L12 YbIn<sub>3</sub>(111) slab, thickness t = 13.2 Å | r2SCAN+SOC | E<sub>vac</sub> − E<sub>F</sub>: 3.9 eV
α-gallia (R-3c), iridium replacing gallium (IrGa), 1 out of 16 | HSE | calculated electronic gap between occupied and empty levels: 2.718 eV
Ge5SSe3Te (R3m), Sn substituting for Ge (next to 3 S), 1 in 20 | optB86b-vdW | calculated largest energy gap near the Fermi level: 0.288 eV | calculated electronic gap between occupied and empty levels: 0.288 eV
cadmium(II) bromide (R-3m), 2D form, N = 4 layers | optB86b-vdW | ionization energy: 7.4 eV
V<sub>5</sub>Ru<sub>6</sub>Si (Cmmm) | GGA-PBEsol | calculated band-gap energy: 0.0 eV
Fe<sub>3</sub>PtNi<sub>4</sub> (I4/mmm), neutral nickel antisite on the platinum site (NiPt), 32-atom simulation cell | LDA (VWN) | average DOS within approximately ±0.4 eV of the Fermi level: 0.936 states/eV per atom | spin polarization P close to the Fermi level: -55.82 % | net spin magnetization integrated over the cell: 45.55 μ_B | largest on-site spin moment: 2.790 μ_B
SrCuNiF<sub>6</sub>(100) slab (C2), thickness t = 8.1 Å | r2SCAN+rVV10 | net magnetization: 0.3 Bohr magnetons per atom
ScOCl (Pmmn), sheet, 3 layers | rVV10 | cleavage energy E<sub>cl</sub>: 0.3 J m⁻²
Y<sub>3</sub>Sn<sub>7</sub>(100) slab (Cmmm), thickness t = 8.7 Å | LDA (remark: doubtful: it includes the strain energy of another functional's geometry) | surface energy per unit area: 1.0 J m⁻²
Y<sub>8</sub>SbTe<sub>4</sub>Se<sub>3</sub> (R-3m), neutral missing selenium atom (VSe), 32-atom supercell, elemental reference states | r²SCAN | formation enthalpy: 4.7 eV
TiAl3-type TaNi<sub>3</sub>(100) slab, thickness t = 5.4 Å | r2SCAN+rVV10 | calculated band-gap energy: 0.0 eV
BiAsSe<sub>2</sub>S (C2/m) | LDA (remark: doubtful: the gap is so narrow that the bands may be crossed or inverted) | calculated band-gap energy: 0.1 eV
Ru2Ni3Cu2 (R3m), (11-20) surface, 3.9 Å film | GGA-PBEsol | net magnetization: 0.2 Bohr magnetons per atom
thulium, (001) thin film, ≈8 Å thick, Tm → La substitution at the outermost Tm sites | GGA-PBEsol | largest on-site spin moment: 1.366 μ_B
HfWZn<sub>4</sub> (F-43m) | r²SCAN | unit-cell edge length a: 7.063 Å
Rb<sub>2</sub>MgHF<sub>3</sub>, (100) thin film, ~10 Å slab cut parallel to {100} of the tetragonal parent structure, with Cs occupying the outermost Rb sites | r²SCAN | calculated band-gap energy: 3.9 eV